Calculated properties

r2SCAN meta-GGA run on CuInGeS4 in I-4 finished: min. optical phonon freq. at Γ (imag. as negative) = 84.14 1/cm, orientationally averaged electronic relative permittivity ε_r,∞ = 6.673, mean long-wavelength refractive index = 2.583
SCAN+rVV10 run on RbAg2RhF6 in R-3 (remark: doubtful: it includes the strain energy of another functional's geometry) finished: formation energy from the elements = -1.8 eV atom⁻¹
r2SCAN meta-GGA run on AgAlGeSe3S in P1 finished: calculated bandgap = 1.9 eV
PET-OMat-S (machine-learned potential) run on ZrIr2Zn in P4/mmm, +1.5% biaxial strain in the (110) plane, other dimensions held finished: strain energy = 10.06 meV atom⁻¹, half-trace of the in-plane stress tensor (compression negative) = 6.558 GPa